InAlP2 (P-4m2), Ag on Al's site / DD-RSH-CAM / 300 K emission peak width (FWHM) for capture of a CBM electron by the -1 charge state 0.21 eV
Zn4SeS3 (P-43m, cubic), arsenic-for-sulfur substitution (As_S), chemically ordered alloy / HSE (remark: not checked against measurements) / 300 K emission peak width (FWHM) for capture of a CBM electron by the 0 charge state 0.39 eV
InAl3As4 (P-43m, cubic), lead-for-aluminum substitution (Pb_Al), chemically ordered alloy / DD-RSH-CAM (remark: this method missed its lab check on levels) / PL band width W(300 K) for hole capture by the 0 state 0.26 eV
GaAl7N8 (Cm, monoclinic), lead-for-gallium substitution (Pb_Ga), chemically ordered alloy / HSE (remark: a charge may not be stable; this method missed its lab check on levels) / PL band width W(300 K) for hole capture by the 0 state 0.63 eV
zircon-type ZrSiO4, nickel-for-silicon substitution (Ni_Si) / HSE (remark: this method missed its lab check on levels) / PL band width W(300 K) for hole capture by the -2 state 0.71 eV